Relaxed structures from a DFT study of C on Si's site near the interface of nitrided SiO2 on the polar faces of 4H-SiC

They can include metastable forms and reference structures, such as a clean host or a free molecule. Learned potentials proposed many of the starting structures, and made any amorphous part.

A periodic cell (C84H3N13O62Si121, charge -2), relaxed in r2SCAN:
283
Lattice="11.0972 0 0 -0.4268 11.089 0 -0.4669 -0.38 26.8402" pbc="T T T"
C 2.072 1.975 0.734
C 10.096 2.805 0.656
C 3.307 7.225 0.714
C 0.223 7.847 0.696
C 7.981 0.527 0.788
C 1.212 4.967 0.839
C 6.365 6.46 0.763
N 5.018 1.282 0.943
N 8.391 8.692 0.934
N 5.415 9.477 0.923
N 10.564 10.871 0.899
N 7.118 3.507 0.984
N 4.212 4.198 0.976
N 9.262 5.743 1.014
N 2.464 10.159 0.952
Si 1.587 0.241 1.348
Si 9.665 1.006 1.263
Si 6.747 1.751 1.322
Si 5.048 7.783 1.31
Si 2.007 8.468 1.344
Si 10.057 9.202 1.293
Si 7.124 9.949 1.322
Si 3.793 2.497 1.376
Si 0.747 3.226 1.355
Si 8.789 4.027 1.364
Si 5.875 4.686 1.402
Si 2.956 5.43 1.395
Si 8.067 6.999 1.424
Si 4.162 10.675 1.369
Si -0.151 6.161 1.462
C 9.72 1.058 3.227
C 5.006 7.694 3.231
C 2.004 8.427 3.249
C 10.144 9.163 3.225
C 1.596 0.306 3.256
C 6.71 1.79 3.268
C 3.732 2.522 3.276
C 0.745 3.255 3.255
C 8.857 3.998 3.269
C 5.873 4.758 3.292
C 2.892 5.491 3.281
C -0.105 6.209 3.322
C 7.999 6.973 3.305
C 7.135 9.911 3.265
C 4.155 10.659 3.27
Si 8.849 10.417 3.847
Si 6.298 0.068 3.886
Si 3.303 0.799 3.89
Si 0.31 1.531 3.873
Si 8.423 2.267 3.868
Si 5.45 3.018 3.896
Si 2.457 3.755 3.884
Si 10.558 4.479 3.9
Si 7.581 5.241 3.901
Si 4.597 5.985 3.895
Si 1.604 6.714 3.899
Si 9.707 7.465 3.906
Si 6.714 8.21 3.893
Si 3.726 8.936 3.871
Si 0.735 9.672 3.874
C 6.29 0.077 5.801
C 3.307 0.816 5.797
C 0.324 1.552 5.785
C 8.43 2.291 5.786
C 5.445 3.041 5.8
C 2.456 3.777 5.787
C 10.565 4.507 5.798
C 7.576 5.257 5.801
C 4.592 6 5.797
C 1.604 6.732 5.802
C 9.706 7.477 5.803
C 6.709 8.208 5.805
C 3.727 8.944 5.79
C 0.744 9.681 5.785
C 8.856 10.42 5.771
Si 1.6 0.318 6.396
Si 9.709 1.055 6.384
Si 6.723 1.805 6.406
Si 3.741 2.548 6.401
Si 0.752 3.278 6.399
Si 8.851 4.021 6.395
Si 5.868 4.766 6.413
Si 2.889 5.504 6.405
Si -0.111 6.244 6.402
Si 7.997 6.984 6.417
Si 5.008 7.721 6.421
Si 2.023 8.457 6.418
Si 10.134 9.202 6.409
Si 7.146 9.938 6.404
Si 4.158 10.674 6.412
C 1.603 0.323 8.288
C 9.709 1.063 8.279
C 6.723 1.822 8.31
C 3.747 2.564 8.293
C 0.755 3.297 8.294
C 8.848 4.047 8.282
C 5.867 4.783 8.315
C 2.894 5.52 8.298
C -0.114 6.265 8.292
C 8.002 6.999 8.321
C 5.006 7.734 8.323
C 2.022 8.468 8.33
C 10.138 9.216 8.315
C 7.145 9.951 8.311
C 4.155 10.685 8.32
Si 8.004 0.59 8.928
Si 5.013 1.329 8.934
Si 2.051 2.041 8.888
Si 10.113 2.799 8.863
Si 7.15 3.555 8.928
Si 4.162 4.29 8.944
Si 1.181 5.056 8.891
Si 9.288 5.765 8.931
Si 6.292 6.509 8.945
Si 8.431 8.732 8.94
Si 5.437 9.457 8.945
Si -0.525 10.943 8.931
Si 3.303 7.239 8.959
Si 0.31 7.98 8.953
Si 2.447 10.195 8.956
C 10.107 2.813 10.719
C -0.089 -0.124 10.844
C 8.006 0.61 10.833
C 5.008 1.343 10.838
C 2.062 2.045 10.758
C 7.158 3.576 10.829
C 1.183 5.084 10.761
C 9.293 5.78 10.842
C 6.296 6.526 10.848
C 8.435 8.756 10.844
C 4.165 4.309 10.862
C 3.296 7.247 10.876
C 0.299 7.991 10.873
C 5.432 9.463 10.852
C 2.441 10.202 10.879
Si 0.751 3.312 11.158
Si 9.73 1.121 11.428
Si 6.716 1.853 11.435
Si 8.885 4.046 11.432
Si 8.012 7.028 11.447
Si 1.608 0.372 11.506
Si 3.724 2.582 11.464
Si 5.887 4.804 11.475
Si 2.86 5.521 11.498
Si -0.101 6.255 11.502
Si 5.004 7.736 11.494
Si 2.001 8.472 11.505
Si 10.14 9.257 11.483
Si 7.138 9.979 11.456
Si 4.159 10.704 11.468
C 0.755 3.32 12.886
C 9.748 1.161 13.324
C 6.702 1.881 13.306
C 8.023 7.054 13.32
C 7.128 10.003 13.348
C 3.712 2.61 13.377
C 8.922 4.048 13.351
C 5.929 4.834 13.389
C 2.84 5.499 13.447
C 4.986 7.725 13.418
C 1.983 8.476 13.399
C 10.138 9.304 13.399
C 4.157 10.703 13.366
C 1.613 0.41 13.506
C -0.108 6.245 13.473
Si 0.375 1.831 13.906
Si 8.43 2.357 13.897
Si 2.232 3.73 13.903
Si -0.358 4.375 13.91
Si 7.688 5.327 13.936
Si 8.828 10.546 13.936
Si 6.275 0.161 13.953
Si 3.357 0.888 14.006
Si 5.451 3.139 13.993
Si 4.575 5.972 14.038
Si 9.7 7.584 13.988
Si 6.717 8.259 13.978
Si 3.697 8.977 13.954
Si 1.584 6.729 14.131
Si 0.739 9.742 14.101
C 0.743 3.295 15.209
O 8.43 2.212 15.533
H 6.724 8.256 15.46
O 3.672 0.993 15.625
O 7.987 5.446 15.555
O 3.495 8.942 15.58
O 8.586 10.744 15.57
N 6.332 0.441 15.698
O 4.591 5.742 15.678
N 9.533 7.799 15.702
N 5.426 3.155 15.758
N 1.636 6.81 15.92
N 0.753 9.455 15.861
Si 7.968 0.78 16.162
Si 5.084 1.509 16.286
H 0.725 3.274 16.299
Si 2.152 8.452 16.361
Si 8.979 6.355 16.465
Si 4.996 4.564 16.731
O 10.344 5.499 16.816
Si -0.619 8.826 16.753
Si 0.616 6.303 17.269
O 8.05 0.935 17.724
O 3.785 3.959 17.666
O 8.128 6.861 17.709
O 5.989 5.324 17.806
O 0.069 7.759 17.775
O 4.861 1.576 17.883
O 2.661 8.436 17.882
O 9.725 9.725 17.884
Si 6.79 6.539 18.551
Si 3.906 2.663 18.656
O 1.186 5.713 18.685
O 5.942 7.906 18.759
O 0.195 0.697 18.905
O 2.474 1.992 18.986
Si 7.583 0.539 19.205
O 5.921 10.581 19.155
O 1.987 10.429 19.34
Si 9.898 10.527 19.288
Si 2.514 8.904 19.421
Si 1.665 0.749 19.612
O 8.864 -0.192 19.844
Si 5.573 9.116 19.794
O 7.391 1.95 19.94
O 4.635 3.104 19.994
O 7.402 6.164 19.983
Si 0.754 6.411 20.147
O 10.202 6.422 20.139
O 3.988 8.957 20.097
O 1.526 7.864 20.182
O 8.842 4.176 20.574
Si 8.808 5.794 20.71
O -0.552 9.879 20.652
Si 7.897 2.973 21.102
O 6.46 9.051 21.143
O 1.396 0.835 21.21
Si 5.069 2.772 21.512
O 1.224 5.607 21.467
O 5.224 1.154 21.733
O 6.51 3.499 21.744
Si 0.048 10.757 21.911
O 8.826 2.218 22.15
O 8.622 6.344 22.199
O 3.935 3.32 22.476
Si 6.687 9.608 22.661
O 7.992 -0.139 22.855
O 10.498 0.377 22.865
O 0.919 9.799 22.872
Si 1.431 5.597 23.11
Si 4.982 0.415 23.175
Si 9.058 1.025 23.195
O 5.23 10.035 23.205
O 3.409 0.175 23.333
O 7.422 8.418 23.431
Si 7.782 6.845 23.474
O 2.353 6.887 23.486
O 6.43 5.981 23.614
O 2.061 4.251 23.664
O -0.018 5.868 23.802
Si 3.592 3.561 24.098
Si 1.905 10.321 24.059
O 5.617 1.348 24.335
C 5.388 2.739 24.551
O 8.999 1.701 24.669
O 4.166 4.979 24.73
O 8.726 6.662 24.748
Si 5.367 6.016 24.83
O 4.636 7.483 24.763
Si 3.024 7.552 24.791
O 2.583 9.099 24.828
O 6.342 3.347 24.956
O 1.546 0.141 25.131
O 2.892 2.444 25.128
Si 10.101 5.91 25.085
O 0.278 2.419 25.237
O 9.701 4.339 25.381
Si 9.839 2.727 25.633
Si 1.618 1.664 25.697
O 2.52 6.785 26.138
O -0.274 6.967 26.146
O 6.219 5.989 26.204
H 0.782 4.615 26.586

A periodic cell (C84H3N13O62Si121, charge -1, net moment 1 μB), relaxed in r2SCAN:
283
Lattice="11.0972 0 0 -0.4268 11.089 0 -0.4669 -0.38 26.8402" pbc="T T T"
C 10.137 2.827 0.675
C 3.301 7.238 0.715
C 0.215 7.87 0.705
C 2.104 2.003 0.762
C 6.359 6.467 0.775
C 8.004 0.543 0.919
C 1.216 4.999 0.864
N 8.39 8.705 0.94
N 5.421 9.49 0.929
N 10.584 10.893 0.912
N 5.001 1.308 1.005
N 7.116 3.538 0.956
N 4.209 4.22 1.004
N 9.267 5.759 1.018
N 2.475 10.176 0.962
Si 9.76 1.05 1.302
Si 6.695 1.819 1.321
Si 5.039 7.789 1.32
Si 10.064 9.22 1.316
Si 1.615 0.263 1.366
Si 3.791 2.526 1.433
Si 0.774 3.257 1.385
Si 8.805 4.046 1.372
Si 5.867 4.709 1.43
Si 2.954 5.453 1.427
Si 8.068 7.003 1.434
Si 2.006 8.485 1.354
Si 7.111 9.895 1.367
Si 4.16 10.695 1.396
Si -0.148 6.184 1.482
C 9.716 1.077 3.237
C 5.004 7.71 3.237
C 10.143 9.183 3.236
C 1.6 0.325 3.267
C 6.718 1.808 3.265
C 3.732 2.545 3.313
C 0.752 3.276 3.276
C 8.856 4.017 3.273
C 5.876 4.772 3.309
C 2.891 5.511 3.303
C -0.107 6.23 3.337
C 7.996 6.991 3.31
C 2.003 8.443 3.255
C 7.137 9.938 3.276
C 4.155 10.673 3.288
Si 6.291 0.091 3.905
Si 3.304 0.817 3.918
Si 0.32 1.553 3.896
Si 8.423 2.293 3.887
Si 5.45 3.038 3.923
Si 2.458 3.778 3.92
Si 10.558 4.499 3.919
Si 7.581 5.259 3.92
Si 4.596 6.001 3.918
Si 1.601 6.733 3.922
Si 9.705 7.483 3.925
Si 6.709 8.221 3.911
Si 3.722 8.95 3.892
Si 0.737 9.69 3.892
Si 8.855 10.433 3.872
C 6.287 0.097 5.811
C 3.302 0.831 5.814
C 0.318 1.568 5.796
C 8.426 2.308 5.795
C 5.445 3.055 5.816
C 2.452 3.795 5.811
C 10.559 4.524 5.809
C 7.573 5.274 5.812
C 4.59 6.016 5.812
C 1.599 6.749 5.817
C 9.7 7.495 5.815
C 6.704 8.228 5.813
C 3.722 8.959 5.803
C 0.74 9.696 5.796
C 8.851 10.438 5.782
Si 1.594 0.332 6.417
Si 9.704 1.072 6.406
Si 6.721 1.821 6.431
Si 3.737 2.564 6.425
Si 0.746 3.296 6.421
Si 8.846 4.039 6.416
Si 5.866 4.783 6.436
Si 2.885 5.522 6.43
Si -0.117 6.261 6.422
Si 7.992 7.001 6.437
Si 5.002 7.738 6.442
Si 2.018 8.473 6.441
Si 10.13 9.218 6.429
Si 7.14 9.956 6.424
Si 4.153 10.689 6.433
C 1.594 0.339 8.302
C 9.7 1.078 8.291
C 6.716 1.836 8.325
C 3.74 2.579 8.309
C 0.746 3.311 8.307
C 8.838 4.062 8.295
C 5.858 4.797 8.33
C 2.886 5.536 8.315
C -0.123 6.28 8.305
C 7.992 7.015 8.333
C 4.998 7.749 8.336
C 2.013 8.484 8.344
C 10.129 9.231 8.327
C 7.136 9.966 8.323
C 4.147 10.7 8.334
Si 7.995 0.605 8.949
Si 2.042 2.056 8.907
Si 10.104 2.814 8.882
Si 7.141 3.569 8.95
Si 1.172 5.071 8.91
Si 9.278 5.78 8.95
Si 5.005 1.343 8.955
Si 4.153 4.304 8.966
Si 6.281 6.523 8.965
Si 3.294 7.255 8.98
Si 0.3 7.995 8.971
Si 8.421 8.747 8.959
Si 5.428 9.471 8.966
Si 2.438 10.21 8.976
Si -0.534 10.958 8.951
C 10.094 2.826 10.732
C 7.993 0.623 10.848
C 2.05 2.058 10.772
C 7.145 3.588 10.845
C 1.17 5.097 10.775
C -0.102 -0.11 10.857
C 4.996 1.356 10.853
C 4.152 4.32 10.879
C 9.28 5.794 10.855
C 6.281 6.538 10.864
C 3.283 7.261 10.891
C 0.286 8.005 10.885
C 8.42 8.77 10.856
C 5.418 9.475 10.868
C 2.429 10.217 10.892
Si 0.738 3.325 11.176
Si 9.717 1.134 11.446
Si 8.873 4.059 11.45
Si 1.595 0.386 11.525
Si 6.703 1.866 11.457
Si 3.71 2.594 11.486
Si 5.872 4.815 11.497
Si 2.847 5.534 11.518
Si -0.115 6.269 11.519
Si 7.997 7.041 11.463
Si 4.99 7.748 11.517
Si 1.987 8.487 11.521
Si 10.125 9.27 11.498
Si 7.122 9.992 11.476
Si 4.145 10.718 11.489
C 0.739 3.333 12.902
C 9.731 1.174 13.338
C 6.684 1.892 13.325
C 8.003 7.064 13.331
C 3.694 2.618 13.396
C 8.907 4.061 13.363
C 5.909 4.841 13.409
C 4.968 7.735 13.439
C 1.965 8.492 13.41
C 10.117 9.315 13.408
C 7.109 10.016 13.366
C 4.139 10.716 13.383
C 1.595 0.422 13.519
C 2.824 5.511 13.462
C -0.124 6.259 13.485
Si 0.359 1.843 13.922
Si 8.413 2.37 13.911
Si 2.215 3.741 13.921
Si -0.373 4.388 13.927
Si 7.668 5.336 13.947
Si 6.254 0.174 13.978
Si 3.338 0.897 14.033
Si 5.429 3.145 14.018
Si 9.679 7.595 14
Si 6.7 8.27 13.997
Si 3.678 8.991 13.971
Si 8.809 10.559 13.951
Si 4.556 5.98 14.065
Si 1.57 6.746 14.139
Si 0.714 9.755 14.112
C 0.727 3.304 15.224
O 8.411 2.227 15.544
H 6.708 8.265 15.478
O 7.962 5.451 15.562
O 3.468 8.967 15.594
O 8.568 10.757 15.582
N 6.307 0.456 15.724
O 3.646 0.995 15.654
O 4.563 5.738 15.704
N 9.499 7.807 15.712
N 5.386 3.153 15.782
N 1.628 6.834 15.923
N 0.714 9.469 15.867
Si 7.949 0.795 16.173
Si 5.052 1.515 16.33
H 0.708 3.282 16.313
Si 2.119 8.486 16.367
Si 8.968 6.347 16.467
Si 4.965 4.552 16.757
O 10.344 5.494 16.775
Si 10.441 8.834 16.765
Si 0.598 6.31 17.246
O 8.042 0.95 17.731
O 3.762 3.975 17.723
O 8.148 6.805 17.746
O 5.999 5.27 17.811
O 0.037 7.753 17.771
O 4.823 1.61 17.934
O 2.598 8.517 17.892
O 9.691 9.711 17.91
Si 6.772 6.508 18.535
O 5.889 7.863 18.628
Si 3.848 2.678 18.72
O 1.148 5.726 18.675
O 0.168 0.671 18.919
O 2.411 2.002 19.016
O 5.885 10.545 19.088
Si 7.542 0.51 19.188
Si 9.86 10.516 19.318
Si 2.488 8.939 19.445
O 1.998 10.472 19.471
Si 1.608 0.769 19.679
Si 5.559 9.06 19.689
O 8.815 -0.21 19.841
O 7.31 1.908 19.934
O 7.337 6.187 20.006
O 4.469 3.119 20.127
O 10.129 6.448 20.115
Si 0.677 6.466 20.092
O 3.988 8.908 20.069
O 1.475 7.895 20.175
O 8.805 4.143 20.435
Si 8.757 5.748 20.665
O -0.6 9.898 20.698
Si 7.896 2.943 21.049
O 6.539 8.917 20.964
O 1.28 0.897 21.266
O 1.133 5.665 21.431
Si 5.108 2.716 21.555
O 5.206 1.089 21.661
O 6.511 3.514 21.676
Si 0.328 -0.26 21.978
O 8.857 2.212 22.085
O 8.603 6.14 22.216
Si 6.693 9.457 22.489
O 4.148 3.14 22.769
O 7.596 10.747 22.754
O 10.326 0.392 22.907
O 5.166 9.824 22.92
O 0.849 9.884 22.918
Si 1.317 5.699 23.04
Si 5.023 0.246 23.052
Si 8.793 1.059 23.243
O 7.305 8.238 23.322
O 3.46 0.148 23.377
Si 7.742 6.704 23.445
O 1.964 4.305 23.52
O 2.325 6.886 23.479
O 6.416 5.798 23.657
O 7.091 1.711 23.755
O -0.071 5.931 23.814
Si 3.34 3.659 24.048
Si 1.887 10.348 24.062
C 6.132 1.069 24.345
O 4.587 7.383 24.713
O 9.238 1.635 24.754
O 4.259 4.752 24.799
Si 5.335 5.946 24.835
O 8.665 6.638 24.756
Si 2.982 7.558 24.787
O 2.541 9.096 24.835
O 2.994 2.479 25.104
Si 10.058 5.936 25.109
O 1.599 0.203 25.164
O 0.437 2.6 25.311
O 9.716 4.355 25.403
O 6 0.913 25.556
Si 9.951 2.747 25.646
Si 1.702 1.712 25.731
O 2.525 6.751 26.133
O 6.174 5.926 26.213
O -0.306 7.002 26.154
H 0.781 4.648 26.613

A periodic cell (C84H3N13O62Si121, charge -1, net moment 1 μB), relaxed in r2SCAN:
283
Lattice="11.0972 0 0 -0.4268 11.089 0 -0.4669 -0.38 26.8402" pbc="T T T"
C 10.098 2.804 0.648
C 2.071 1.978 0.727
C 3.298 7.225 0.702
C 0.217 7.848 0.684
C 1.208 4.972 0.829
C 6.363 6.459 0.752
C 7.983 0.529 0.903
N 5.018 1.293 0.939
N 8.384 8.689 0.927
N 5.417 9.474 0.914
N 2.471 10.162 0.946
N 10.568 10.875 0.892
N 7.107 3.51 0.985
N 4.205 4.204 0.971
N 9.259 5.737 1.009
Si 1.604 0.246 1.344
Si 9.747 1.031 1.29
Si 0.756 3.234 1.349
Si 5.035 7.77 1.3
Si 2.005 8.468 1.339
Si 10.06 9.197 1.296
Si 6.686 1.813 1.364
Si 3.777 2.511 1.372
Si 8.79 4.03 1.366
Si 5.86 4.699 1.4
Si 2.948 5.436 1.392
Si 8.063 6.984 1.421
Si 7.103 9.87 1.354
Si 4.157 10.675 1.371
Si -0.152 6.163 1.456
C 1.594 0.307 3.247
C 9.709 1.059 3.221
C 0.742 3.258 3.246
C 5.002 7.696 3.22
C 2.001 8.43 3.241
C 10.142 9.165 3.217
C 6.714 1.786 3.271
C 3.73 2.524 3.268
C 8.854 4 3.264
C 5.87 4.761 3.286
C 2.888 5.494 3.275
C -0.107 6.212 3.314
C 7.997 6.976 3.297
C 7.135 9.923 3.261
C 4.154 10.661 3.264
Si 6.286 0.068 3.897
Si 3.3 0.803 3.891
Si 0.317 1.537 3.874
Si 8.424 2.279 3.879
Si 5.439 3.028 3.901
Si 2.454 3.76 3.884
Si 10.557 4.484 3.9
Si 7.577 5.245 3.903
Si 4.591 5.987 3.895
Si 1.601 6.716 3.899
Si 9.706 7.464 3.907
Si 6.708 8.202 3.894
Si 3.721 8.935 3.871
Si 0.735 9.673 3.875
Si 8.855 10.413 3.855
C 6.288 0.079 5.798
C 3.304 0.817 5.79
C 0.319 1.553 5.775
C 8.428 2.292 5.782
C 5.444 3.041 5.794
C 2.454 3.778 5.782
C 10.562 4.509 5.791
C 7.574 5.259 5.795
C 4.591 6.002 5.791
C 1.601 6.734 5.796
C 9.704 7.479 5.797
C 6.707 8.213 5.796
C 3.725 8.946 5.783
C 0.742 9.682 5.779
C 8.854 10.422 5.765
Si 1.597 0.318 6.397
Si 9.707 1.057 6.39
Si 6.721 1.807 6.413
Si 3.738 2.549 6.403
Si 0.749 3.282 6.4
Si 8.85 4.026 6.399
Si 5.867 4.77 6.416
Si 2.887 5.506 6.407
Si -0.113 6.246 6.404
Si 7.996 6.986 6.418
Si 5.004 7.723 6.422
Si 2.021 8.458 6.42
Si 10.134 9.202 6.412
Si 7.144 9.94 6.409
Si 4.153 10.675 6.415
C 1.601 0.325 8.283
C 9.707 1.065 8.274
C 6.722 1.823 8.306
C 3.746 2.566 8.288
C 0.753 3.297 8.287
C 8.845 4.049 8.277
C 5.864 4.784 8.31
C 2.892 5.521 8.293
C -0.116 6.266 8.287
C 7.999 7.002 8.315
C 5.005 7.736 8.317
C 2.02 8.47 8.325
C 10.136 9.218 8.31
C 7.143 9.952 8.306
C 4.153 10.687 8.315
Si 8.002 0.592 8.931
Si 5.011 1.33 8.936
Si 2.049 2.042 8.888
Si 10.111 2.801 8.864
Si 7.148 3.557 8.93
Si 4.16 4.292 8.945
Si 1.179 5.057 8.891
Si 9.286 5.767 8.933
Si 6.29 6.51 8.945
Si 8.429 8.733 8.942
Si 5.435 9.458 8.946
Si -0.526 10.945 8.933
Si 3.301 7.24 8.959
Si 0.308 7.981 8.954
Si 2.444 10.196 8.957
C 10.106 2.814 10.715
C -0.09 -0.122 10.84
C 8.005 0.611 10.83
C 5.007 1.344 10.834
C 2.061 2.046 10.754
C 7.156 3.577 10.825
C 1.181 5.084 10.756
C 9.291 5.782 10.838
C 6.294 6.527 10.844
C 8.434 8.757 10.84
C 5.431 9.464 10.848
C 4.163 4.31 10.858
C 3.294 7.248 10.871
C 0.298 7.992 10.868
C 2.44 10.204 10.874
Si 0.75 3.313 11.158
Si 9.729 1.122 11.429
Si 6.715 1.854 11.436
Si 8.884 4.047 11.433
Si 8.01 7.029 11.447
Si 1.606 0.373 11.508
Si 3.723 2.583 11.464
Si 5.885 4.805 11.476
Si 2.858 5.522 11.499
Si -0.102 6.256 11.502
Si 5.002 7.737 11.495
Si 2 8.473 11.505
Si 10.139 9.258 11.484
Si 7.136 9.98 11.457
Si 4.157 10.705 11.468
C 0.753 3.321 12.884
C 9.747 1.162 13.322
C 6.7 1.881 13.304
C 8.921 4.049 13.348
C 8.022 7.055 13.317
C 7.128 10.004 13.346
C 3.711 2.611 13.374
C 5.928 4.835 13.386
C 2.839 5.5 13.443
C 4.985 7.726 13.415
C 1.982 8.477 13.395
C 10.137 9.305 13.396
C 4.156 10.704 13.362
C 1.612 0.41 13.502
C -0.109 6.246 13.468
Si 0.375 1.831 13.905
Si 8.428 2.358 13.897
Si 2.231 3.73 13.902
Si -0.358 4.376 13.91
Si 7.686 5.327 13.936
Si 8.827 10.547 13.937
Si 6.274 0.161 13.953
Si 3.356 0.888 14.005
Si 5.449 3.14 13.993
Si 4.574 5.972 14.038
Si 9.699 7.584 13.987
Si 6.716 8.26 13.978
Si 3.696 8.978 13.952
Si 1.583 6.73 14.129
Si 0.739 9.742 14.101
C 0.742 3.295 15.207
O 8.43 2.213 15.532
H 6.722 8.256 15.459
O 3.671 0.993 15.622
O 7.986 5.447 15.553
O 3.494 8.943 15.576
O 8.586 10.745 15.569
N 6.333 0.441 15.696
O 4.589 5.74 15.676
N 9.532 7.799 15.7
N 5.424 3.155 15.756
N 1.637 6.809 15.915
N 0.753 9.454 15.858
Si 7.968 0.782 16.163
Si 5.084 1.508 16.285
H 0.725 3.274 16.297
Si 2.153 8.451 16.359
Si 8.98 6.353 16.463
Si 4.997 4.563 16.732
O 10.346 5.497 16.808
Si -0.619 8.824 16.751
Si 0.617 6.3 17.264
O 8.049 0.939 17.726
O 3.789 3.957 17.671
O 8.133 6.857 17.711
O 5.992 5.322 17.804
O 0.071 7.756 17.771
O 4.862 1.573 17.882
O 2.664 8.432 17.879
O 9.726 9.723 17.882
Si 6.793 6.536 18.549
Si 3.907 2.659 18.656
O 1.187 5.709 18.68
O 5.945 7.903 18.758
O 0.194 0.695 18.91
O 2.476 1.989 18.988
Si 7.585 0.536 19.205
O 5.921 10.58 19.157
O 1.984 10.423 19.338
Si 9.898 10.523 19.286
Si 2.515 8.899 19.418
Si 1.667 0.745 19.61
O 8.865 -0.197 19.845
Si 5.572 9.113 19.788
O 7.395 1.941 19.954
O 4.639 3.089 19.999
O 7.405 6.159 19.983
Si 0.758 6.406 20.14
O 10.207 6.419 20.14
O 3.989 8.956 20.096
O 1.53 7.858 20.182
O 8.851 4.171 20.576
Si 8.813 5.789 20.703
O -0.554 9.873 20.653
Si 7.901 2.973 21.105
O 6.457 9.048 21.142
O 1.402 0.826 21.212
Si 5.078 2.773 21.515
O 1.228 5.599 21.463
O 6.515 3.504 21.748
O 5.239 1.158 21.761
Si 0.049 10.751 21.905
O 8.82 2.228 22.175
O 8.626 6.334 22.198
O 3.945 3.325 22.481
Si 6.686 9.601 22.655
O 7.991 -0.146 22.866
O 10.502 0.376 22.865
O 0.914 9.793 22.877
Si 1.437 5.589 23.1
Si 4.985 0.405 23.188
Si 9.06 1.016 23.191
O 5.233 10.025 23.218
O 3.411 0.169 23.344
O 7.421 8.414 23.433
Si 7.782 6.841 23.463
O 2.361 6.88 23.481
O 6.428 5.98 23.613
O 2.068 4.25 23.671
O -0.01 5.86 23.802
Si 3.599 3.559 24.095
Si 1.901 10.314 24.057
O 5.61 1.319 24.378
C 5.393 2.716 24.568
O 9 1.67 24.687
O 4.177 4.967 24.746
O 8.723 6.658 24.744
Si 5.369 6.015 24.827
Si 3.019 7.547 24.786
O 4.632 7.479 24.786
O 2.575 9.093 24.836
O 6.346 3.316 24.99
O 1.546 0.135 25.137
O 2.9 2.444 25.135
Si 10.099 5.909 25.071
O 0.282 2.423 25.232
O 9.694 4.336 25.38
Si 9.843 2.726 25.614
Si 1.623 1.663 25.684
O 2.505 6.776 26.133
O -0.282 6.968 26.143
O 6.23 5.986 26.202
H 0.782 4.621 26.576
